ordered Sn0.5GeSi0.5C (space group P1); PBEsol; electronic density of states near the Fermi level (within about 0.4 eV) 0.188 states/eV per atom; mixing enthalpy with respect to Cm Ge3SiC2 and Cm Sn3SiC2 31.68 meV/atom
alpha-stannous oxide; vdW-DF3-opt1; electronic density of states near the Fermi level (within about 0.4 eV) 0.044 states/eV per atom
AuSrAs (space group P-6m2), neutral interstitial arsenic (As_{i}), 36-atom simulation cell; PBEsol; electronic density of states near the Fermi level (within about 0.4 eV) 0.175 states/eV per atom
Al2CuCoIr2Ti2 (space group P-4m2); r²SCAN; electronic density of states near the Fermi level (within about 0.4 eV) 0.470 states/eV per atom; spin polarization P close to the Fermi level 33.41 %; max. atomic spin moment ms 1.455 μB